| Compound | Space group | Case | Functional | Result |
|---|---|---|---|---|
| VMn$_{5}$C$_{2}$ (vanadium manganese carbide) | P2$_{1}$/m, monoclinic | - | DFT (r2SCAN) | density 6.91 g/cm³; energy above competing phases 153 meV/atom; cohesive energy 4.56 eV/atom; states at Fermi level 0.43 per eV per atom |
| ScCoNi$_{3}$As$_{4}$ (scandium cobalt nickel arsenide) | Pm, monoclinic | - | r2SCAN+rVV10 | volume 15 Å³/atom |
| HfFe3As4 | P-3m1 | - | r2SCAN+rVV10 | largest atomic moment 2.66 μB; magnetisation 0.00 T; size of the spin polarisation at Fermi level 0.00 %; lead of parallel spins over the best other order -122.5 meV per magnetic atom |
| ScZrFe$_{3}$Ge (scandium zirconium iron germanide) | P6$_{3}$mc, hexagonal | (0001) facet | DFT (r2SCAN) | surface energy 2.1 J/m2 |